Calculated properties

Compound, Symmetry, Case, Theory, Eb of one added N atom [eV], Relaxation volume of one N interstitial [Å^3], net cell magnetic moment change ΔM for one added N atom [μB]
Nb2V2C3, C2/m, N interstitial defect, r2SCAN, 0.71, 2.6, 0.00
C-type Lu2O3, -, N interstitial defect, r2SCAN, -4.04, 6.8, 1
Ba4Nb14O23, Cmmm, N interstitial defect, r2SCAN, 1.18, 4.6, 0.00
FeB-type TiSi, -, N interstitial defect, r2SCAN, -0.46, 6.0, 0.00
MnP-type IrSi, Pnma, N interstitial defect, r2SCAN, -1.61, 10.6, 0.00
Ti5VC4, C2/m, N interstitial defect, r2SCAN, 4.64, 0.4, 0.00
Ag4Zn3Al2, P-1, interstitial N, r2SCAN, -0.46, 12.1, 0.00
Ni8Pd3As4, Fm-3m, N interstitial defect, PBEsol, -2.57, 11.5, 0.00
D022 TiAl3, -, N interstitial defect, r2SCAN, 0.91, 4.1, 0.00
RbAg3Al2, Cmcm, N interstitial defect, r2SCAN, 0.03, 9.7, 0.00
TaMoC, C2/m, N interstitial defect, r2SCAN, 0.52, 3.4, 0.00
Ca3Ga2Sn2, Immm, N interstitial defect, r2SCAN, 0.27, 9.7, 0.00
α-V2C, -, N interstitial defect, r2SCAN, 2.03, 3.4, 0.00
Ba3Nb16O23, Cmmm, N interstitial defect, r2SCAN, 1.08, 4.7, 0.00
Ti2S, Pnnm, interstitial N, r2SCAN, 3.51, 2.3, 0.00
Ba2Pd3In5, Ibam, interstitial N, r2SCAN, -0.71, 13.4, 0.00
ordered Cd0.5Zn0.5Te, I-42d, N interstitial defect, r2SCAN+rVV10, -3.36, 9.8, 1
Ti3Nb2B6, Cmmm, interstitial N, PBEsol, 0.93, 5.7, 0.00
TiTa2C2, C2/c, N interstitial defect, r2SCAN, 3.14, 0.2, 0.00
monoclinic CoGe, -, N interstitial defect, r2SCAN, -1.02, 10.3, 2.16
Ni31Si12, P321, interstitial N, r2SCAN, -1.19, 8.3, 0.00
Ca2NiPtP2, Pmc21, N interstitial defect, r2SCAN, -0.77, 10.4, 0.00
Pd7In, I4/mmm, N interstitial defect, r2SCAN, -1.28, 9.7, 0.00
IrPt2, P-3m1, N interstitial defect, r2SCAN, -1.33, 10.6, 0.00